Simulation summary

Au2TeS in Cm was studied in r2SCAN+rVV10, where its DOS(EF) equals 0.081 per eV per atom.

BaCa3Mg4 in P4/mmm, No. 123 was studied in r²SCAN, where its wavelength of the reflectance dip equals 390 nm and its reflectivity at the dip wavelength equals 54 %.

TaNb14Ru in P4/mmm, No. 123 was studied in r²SCAN, where its Re(ε) at 633 nm equals -3.7 and its imaginary relative permittivity (2nk) at 633 nm equals 26.

KSn(C2O4)F in P21/c, No. 14 was studied in r2SCAN+rVV10, where its average partial charge on potassium by Bader partitioning equals 0.89 e, its average partial charge on tin by Bader partitioning equals 1.51 e, its average partial charge on carbon by Bader partitioning equals 1.73 e, its average partial charge on oxygen by Bader partitioning equals -1.27 e and its average partial charge on fluorine by Bader partitioning equals -0.79 e.

Within r²SCAN, Zr2TaGe2 in P4/mbm, No. 127 is found to have an interband contribution to ε2 at 0.5 eV of 47, an interband contribution to ε2 at 0.75 eV of 30, an interband contribution to ε2 at 1 eV of 30, an interband contribution to ε2 at 1.25 eV of 29, an interband contribution to ε2 at 1.5 eV of 23 and an interband contribution to ε2 at 2 eV of 16.

Within r²SCAN, copper metaborate CuB2O4 is found to have an effective density of states in the valence band at 300 K of 1.1e+20 per cm³, an energy offset ΔE to the next same-spin valence band of 0.09 eV and an absolute VBM↑–VBM↓ separation of 0.34 eV.

Within HSE, Mn3GeI8 in R-3m, No. 166 is found to have a calculated E_gap of 3.13 eV.

TmAuAl in Pnma, No. 62 was studied in r²SCAN, where its aluminum electric field gradient (Vzz) equals 1.79 ×10²¹ V/m², its asymmetry parameter η of the Al EFG tensor equals 0.23, its magnitude of the Al quadrupole coupling constant equals 6.34 MHz and its Al NQR frequency ν_NQR (highest line) equals 1.88 MHz.

BaRuTaO6 in P312, No. 149 was studied in r²SCAN, where its electron effective mass in the ab plane equals 7.1 mₑ and its electron effective mass along [001] equals 5.6 mₑ.

VNi6Pd in P4/mmm, No. 123 was studied in r²SCAN, where its CIE L* equals 88, its a* equals -1, its b* equals 1 and its CIELAB chroma C* equals 2.

Within r²SCAN, KZnRhF6 in Imma is found to have an effective mass of holes in the b direction of 1.9 mₑ and an effective hole mass parallel to a of 26 mₑ.

Zr2Ni2Zn in P4/mbm, No. 127 was studied in r²SCAN, where its zirconium electric field gradient (Vzz) equals -4.79 ×10²¹ V/m², its asymmetry parameter η of the Zr EFG tensor equals 0.19, its magnitude of the Zr quadrupole coupling constant equals 20.4 MHz, its Zr NQR frequency ν_NQR (highest line) equals 6.07 MHz, its nickel electric field gradient (Vzz) equals 5.70 ×10²¹ V/m² and its asymmetry parameter η of the Ni EFG tensor equals 0.04.